Simulation summary

- ThScZrP2ON (space group No. 160): r2SCAN net spin moment 0.0 μB/atom